* NbSi2 (space group P6_222, No. 180), native niobium interstitial: RPBE + transition-state theory with r²SCAN vibrations (remark: the same calculation in r2SCAN missed its lab check on diffusion in compounds; a lower path may exist) log10 D_defect (cm²/s) at 300 °C, in-plane (⊥ c) -11.0
* bare (0001) face of cobalt, reaction [C5H14NSi]* + Ru(EtCp)2 → EtCp* + [C5H14NSi]Ru(EtCp)* (Ru(EtCp)2 = bis(ethylcyclopentadienyl)ruthenium) at a full inhibitor layer of (dimethylamino)trimethylsilane (bound by SiMe3(NMe2) → SiC5H14N* + ½ H2; 2.0 per nm²), less one molecule per cell,, cell footprint 1.47 nm², gas pressure set to 10 Pa: transition-state theory on r²SCAN+rVV10 (remark: not checked against measurements; from a constrained structure, not a true saddle; the final products' energy is unknown; with estimated vibrations) log10 of the net rate per site in s⁻¹ at 150 °C, for this reaction in the absence of competing ones -34.8, log10 of the net rate per site in s⁻¹ at 250 °C, for this reaction in the absence of competing ones -28.2, log10 of the net rate per site in s⁻¹ at 350 °C, for this reaction in the absence of competing ones -23.8
* dissociation of adsorbed SiCl3 into adsorbed SiCl2 and Cl on Si/Ti-terminated C54 TiSi2(131) (a < b < c setting): harmonic transition-state theory on r²SCAN+rVV10//rev-vdW-DF2 (remark: the same calculation in rev-vdW-DF2 missed its lab check on barriers) log10 of the forward rate constant in s⁻¹ at 200 °C 11.7, log10 of the forward rate constant in s⁻¹ at 300 °C 11.9, log10 of the forward rate constant in s⁻¹ at 400 °C 12.1, 300 °C reverse rate constant per site at unit coverages, log10(k/s⁻¹) -0.2
* O vacancy in the vicinity of the a-InGaZn4O7/a-Al2O3 interface, a-InGaZn4O7 side, 6.7 Å from interface 2, local coordination 1 Ga + 1 In + 1 Zn, Fermi level at the valence band maximum of a-InGaZn4O7, O2 molecule reference: r2SCAN (remark: one site in one model; not checked against measurements) defect formation energy in charge state +1 3.38 eV, defect formation energy in charge state 0 4.02 eV
* InGaZnO4 in a low-density amorphous state at 5.53 g/cm³, Ga atom (bonded to 4 O; 3.44 Å from the defect) at an O vacancy (charge 0; the missing O was bonded to 3 In and 1 Ga; nearest metals In at 1.5 Å, Ga at 1.8 Å, In at 2.6 Å, In at 2.7 Å and Ga at 3.2 Å): HSE06 on r²SCAN geometries (remark: such values missed their lab check; a learned potential made the glass; includes a lasting rearrangement of the glass) nuclear quadrupole coupling constant C_Q of ⁷¹Ga -16.0 MHz
* V_O at the 180° (010) DW in polar o-phase Hf0.5Zr0.5O2 (Pca2_1), wall: tetragonal pattern retained and polar layers in register, cation order: alternating planes along c, charge: +2, defect position: (0.25, 0.75, 0.25) in nonpolar parent cell, site: O (CN 3), wall area per defect: 53 Å², wall motion: O stays in its cation tetrahedron: HSE06 on r²SCAN+rVV10 geometries (remark: not checked against measurements) Eb of the pristine domain wall (same wall area) 0.145 eV
* MoCl2 (space group Cmce, No. 64): RPBE//rev-vdW-DF2 (remark: not checked against measurements) ΔfG at T = 200 °C, harmonic, referenced to Mo(s) + Cl2(g) at p(Cl2) = 1 bar -0.619 eV/atom, ΔfG at T = 300 °C, harmonic, referenced to Mo(s) + Cl2(g) at p(Cl2) = 1 bar -0.564 eV/atom, ΔfG at T = 400 °C, harmonic, referenced to Mo(s) + Cl2(g) at p(Cl2) = 1 bar -0.510 eV/atom
* α-cristobalite SiO2(101) with 4.9 Q³ silanols/nm², surface O atom (bonded to Si, and to Si of the adsorbate; level with the adsorbate-free surface's top heavy atom) beside the adsorbed product of the step O-H* + SiH2(NEt2)2 → O-SiH2(NEt2)* + HNEt2, coverage 0.61 × 10¹⁴ cm⁻²: HSE06 ΔSCF on r²SCAN+rVV10 geometries (remark: its lab check passed, but had no case like this; the product may have lower forms) O 1s BE (vs. E_vac of the adsorbate-free surface, one-point calibration to experiment) 537.90 eV, O 1s relative binding energy (substrate line set to zero) -0.05 eV